amorphous InGaZnO4 (a-InGaZnO4), O atom (bonded to 3 Ga; 3.82 Å from the defect) at an O vacancy holding two H (charge +2; as one H on metal and a hydroxyl; the missing O was bonded to 2 In and 1 Zn; nearest metals In at 2.0 Å, In at 2.3 Å, Zn at 2.7 Å, Ga at 3.4 Å and Ga at 3.6 Å); r²SCAN (remark: not checked against measurements; a learned potential made the glass; the structure isn't a minimum in HSE06; without the cell's charged background, about 0.2 eV higher per unit of positive charge; with the core hole its sign may differ); initial-state O 1s core-level shift (CLS) from the mean O binding energy in the defect-free film 0.27 eV; O 1s binding energy shift without final-state effects, relative to the same atom in the absence of the defect 0.22 eV